{"formula": "Fm-3m CoSi2(110) on Pna21 LiB3O5(100)", "xc": "r2SCAN+rVV10", "closest atomic contact across the interface [Å]": 1.81, "dipole-induced potential shift at the interface [eV]": 2.29}
{"formula": "Cmc21 Rb2S3(010) on I-4 ZnGa2S4(100)", "xc": "r2SCAN+rVV10", "work of separation W_sep [J m⁻²]": 0.397, "closest atomic contact across the interface [Å]": 2.38, "dipole-induced potential shift at the interface [eV]": -1.66}